Calculations on Ti2TaV3C4 (titanium tantalum vanadium carbide) (#164) with mBEEF yield a magnetic moment of 0.26 μB per atom.
Calculations on Al2CuInO5 (aluminum copper indium oxide) (#156) (on the lattice of Sc2CuInO5) with revTPSS yield a magnetic moment of 0.02 μB per atom.